According to r²SCAN+rVV10, perovskite SrHfO3 with 2 substitutional Nd_Sr and 1 V_Sr in 8 formula units (lowest arrangement found, stress-free, space group Pm) (remark: not checked against measurements) has an ECN of Sr of 7.9, a largest deviation of Sr from its ideal lattice site of 0.23 angstrom, an average distance from Hf to its bonded neighbors of 2.076 angstrom, a shortest Hf–ligand distance of 2.016 angstrom, an ECN of Hf of 6 and a largest deviation of Hf from its ideal lattice site of 0.08 angstrom.
According to r²SCAN+rVV10, rock-salt SrO with 4 Mg for Sr in 16 formula units (one quasi-random cell, stress-free, space group P1) (remark: not checked against measurements) has an ECN of Sr of 5.7, a largest deviation of Sr from its ideal lattice site of 0.37 angstrom and a largest deviation of O from its ideal lattice site of 0.58 angstrom.
According to r²SCAN+rVV10, non-polar orthorhombic (Pbcn) HfO2 with Sr on 3.12% of the cation sites, compensating vacancies on 1.56% of the O sites and uncompensated vacancies on 3.12% of the O sites (stress-free, one quasi-random Hf31SrO61 cell) (remark: an electronic state is unsure) has an effective coordination number (ECN) of Sr of 5.9, a mean bond length at Sr sites of 2.459 angstrom, an effective coordination number (ECN) of Hf of 5.6, a mean bond length at Hf sites of 2.077 angstrom, an effective coordination number (ECN) of O of 2.9 and a mean bond length at O sites of 2.079 angstrom.